{"formula": "AlSiSe", "sg": "R3̄m, No. 166", "xc": "r²SCAN+rVV10", "modulus of rigidity [GPa]": 24.0, "Young's modulus (Y) [GPa]": 60.0, "Poisson's ratio σ": 0.25, "crystal density [g/cm^3]": 3.17, "K [GPa]": 33.7, "A^U": 2.8}
{"formula": "LaZnGe", "sg": "P63/mmc", "xc": "DFT (r2SCAN)", "modulus of rigidity [GPa]": 58.4, "Young's modulus (Y) [GPa]": 140, "Poisson's ratio σ": 0.20, "crystal density [g/cm^3]": 6.62, "K [GPa]": 76.4, "A^U": 0.10}
{"formula": "calcium cobalt nickel silicide (CaCoNiSi₂)", "sg": "I4̄m2, No. 119", "xc": "DFT (r2SCAN)", "modulus of rigidity [GPa]": 75.2, "Young's modulus (Y) [GPa]": 183, "Poisson's ratio σ": 0.22, "crystal density [g/cm^3]": 4.71, "K [GPa]": 109, "A^U": 0.16}
{"formula": "intermetallic DyMg₂Cu₉", "sg": "P6₃/mmc, No. 194", "xc": "DFT (r2SCAN)", "modulus of rigidity [GPa]": 47.3, "Young's modulus (Y) [GPa]": 125, "Poisson's ratio σ": 0.32, "crystal density [g/cm^3]": 7.64, "K [GPa]": 114, "A^U": 0.05}
{"formula": "intermetallic Ti₂Rh", "sg": "I4/mmm, No. 139", "xc": "DFT (r2SCAN)", "modulus of rigidity [GPa]": 90.8, "Young's modulus (Y) [GPa]": 232, "Poisson's ratio σ": 0.28, "crystal density [g/cm^3]": 7.23, "K [GPa]": 173, "A^U": 0.11, "expt.": "Ti2Rh (phase not stated): density = 6.76 g/cm³"}
{"formula": "calcium iron cobalt silicide (CaFeCoSi₂)", "sg": "I4̄m2, No. 119", "xc": "DFT (r2SCAN)", "modulus of rigidity [GPa]": 74.0, "Young's modulus (Y) [GPa]": 179, "Poisson's ratio σ": 0.21, "crystal density [g/cm^3]": 4.63, "K [GPa]": 101, "A^U": 0.21}
{"formula": "double perovskite Sr₂CoUO₆", "xc": "r²SCAN+U", "modulus of rigidity [GPa]": 49.8, "Young's modulus (Y) [GPa]": 132, "Poisson's ratio σ": 0.33, "crystal density [g/cm^3]": 6.82, "K [GPa]": 126, "A^U": 0.10}
{"formula": "K₂LiInMo₃O₁₂", "sg": "P2₁, No. 4", "xc": "DFT (r2SCAN)", "modulus of rigidity [GPa]": 20.9, "Young's modulus (Y) [GPa]": 53.3, "Poisson's ratio σ": 0.27, "crystal density [g/cm^3]": 3.57, "K [GPa]": 37.6, "A^U": 0.72}
{"formula": "strontium rhodium silicide (SrRh₃Si₂)", "sg": "P6/mmm, No. 191", "xc": "DFT (r2SCAN)", "modulus of rigidity [GPa]": 87.6, "Young's modulus (Y) [GPa]": 222, "Poisson's ratio σ": 0.27, "crystal density [g/cm^3]": 7.52, "K [GPa]": 156, "A^U": 0.11}
{"formula": "Cu₂MgSiSeS₃", "sg": "Cm, No. 8", "xc": "DFT (r2SCAN)", "modulus of rigidity [GPa]": 30.6, "Young's modulus (Y) [GPa]": 81.1, "Poisson's ratio σ": 0.32, "crystal density [g/cm^3]": 3.80, "K [GPa]": 77.0, "A^U": 0.76}
{"formula": "intermetallic ScHfPt₄Al₂", "sg": "P6̄m2, No. 187", "xc": "DFT (r2SCAN)", "modulus of rigidity [GPa]": 62.1, "Young's modulus (Y) [GPa]": 167, "Poisson's ratio σ": 0.34, "crystal density [g/cm^3]": 12.9, "K [GPa]": 179, "A^U": 0.10}
{"formula": "Ag₅Se₂S", "sg": "Imm2, No. 44", "xc": "DFT (r2SCAN)", "modulus of rigidity [GPa]": 9.7, "Young's modulus (Y) [GPa]": 27.3, "Poisson's ratio σ": 0.40, "crystal density [g/cm^3]": 6.91, "K [GPa]": 45.3, "A^U": 0.84}
{"formula": "intermetallic Eu₃Rh", "sg": "Pnma, No. 62", "xc": "DFT (r2SCAN)", "modulus of rigidity [GPa]": 14.0, "Young's modulus (Y) [GPa]": 36.4, "Poisson's ratio σ": 0.30, "crystal density [g/cm^3]": 7.52, "K [GPa]": 30.0, "A^U": 0.47}
{"formula": "NaH₂AsO₄·H₂O", "sg": "P2₁/m, No. 11", "xc": "r²SCAN+rVV10", "modulus of rigidity [GPa]": 16.8, "Young's modulus (Y) [GPa]": 43.8, "Poisson's ratio σ": 0.31, "crystal density [g/cm^3]": 2.74, "K [GPa]": 35.1, "A^U": 0.90, "expt.": "NaH2AsO4(H2O) (orthorhombic): density = 2.535 g/cm³"}
{"formula": "lithium strontium cerium fluoride (Li₂SrCeF₈)", "sg": "I4̄, No. 82", "xc": "DFT (r2SCAN)", "modulus of rigidity [GPa]": 25.2, "Young's modulus (Y) [GPa]": 67.3, "Poisson's ratio σ": 0.34, "crystal density [g/cm^3]": 4.17, "K [GPa]": 68.0, "A^U": 0.72}
{"formula": "intermetallic ScZrCu", "sg": "Fmmm, No. 69", "xc": "DFT (r2SCAN)", "modulus of rigidity [GPa]": 39.3, "Young's modulus (Y) [GPa]": 103, "Poisson's ratio σ": 0.32, "crystal density [g/cm^3]": 5.78, "K [GPa]": 93.1, "A^U": 0.32}
{"formula": "intermetallic CaMg₂Al", "sg": "Cmcm, No. 63", "xc": "DFT (r2SCAN)", "modulus of rigidity [GPa]": 26.2, "Young's modulus (Y) [GPa]": 64.0, "Poisson's ratio σ": 0.22, "crystal density [g/cm^3]": 1.90, "K [GPa]": 37.6, "A^U": 0.89}
{"formula": "Cu₂CdGeSe₂S₂", "sg": "C2, No. 5", "xc": "DFT (r2SCAN)", "modulus of rigidity [GPa]": 27.2, "Young's modulus (Y) [GPa]": 72.4, "Poisson's ratio σ": 0.33, "crystal density [g/cm^3]": 5.19, "K [GPa]": 70.1, "A^U": 0.90}
{"formula": "WSb₂S", "sg": "C2/m, No. 12", "xc": "DFT (r2SCAN)", "modulus of rigidity [GPa]": 33.7, "Young's modulus (Y) [GPa]": 84.0, "Poisson's ratio σ": 0.25, "crystal density [g/cm^3]": 7.84, "K [GPa]": 50.8, "A^U": 1.8}
{"formula": "pseudowollastonite (CaSiO₃)", "sg": "C2/c, No. 15", "xc": "DFT (r2SCAN)", "modulus of rigidity [GPa]": 51.2, "Young's modulus (Y) [GPa]": 129, "Poisson's ratio σ": 0.26, "crystal density [g/cm^3]": 2.92, "K [GPa]": 87.3, "A^U": 0.45, "expt.": "CaSiO3 (cubic perovskite, Pm-3m): bulk modulus = 236 GPa (300 K, isothermal, compression); CaSiO3 (wollastonite, P-1): density = 2.909 g/cm³ (298 K, X-ray)"}
{"formula": "Rb₃AsSe₁₆", "sg": "Fd3̄, No. 203", "xc": "r²SCAN+rVV10", "modulus of rigidity [GPa]": 8.1, "Young's modulus (Y) [GPa]": 21.5, "Poisson's ratio σ": 0.32, "crystal density [g/cm^3]": 4.58, "K [GPa]": 19.9, "A^U": 0.53}
{"formula": "orthorhombic I", "sg": "Cmce, No. 64", "xc": "r²SCAN+rVV10", "modulus of rigidity [GPa]": 9.3, "Young's modulus (Y) [GPa]": 22.9, "Poisson's ratio σ": 0.23, "crystal density [g/cm^3]": 5.18, "K [GPa]": 12.7, "A^U": 4.6, "expt.": "density = 4.93 g/cm³ (rhombic), bulk modulus = 7.7 GPa (298 K)"}
{"formula": "CoC₆N₆H₃", "sg": "P3̄1m, No. 162", "xc": "DFT (r2SCAN)", "modulus of rigidity [GPa]": 26.6, "Young's modulus (Y) [GPa]": 68.6, "Poisson's ratio σ": 0.29, "crystal density [g/cm^3]": 1.82, "K [GPa]": 39.9, "A^U": 20}
{"formula": "strontium silver palladium fluoride (SrAg₂PdF₆)", "sg": "P2₁/c, No. 14", "xc": "DFT (r2SCAN)", "modulus of rigidity [GPa]": 13.9, "Young's modulus (Y) [GPa]": 38.1, "Poisson's ratio σ": 0.37, "crystal density [g/cm^3]": 5.64, "K [GPa]": 45.2, "A^U": 1.4}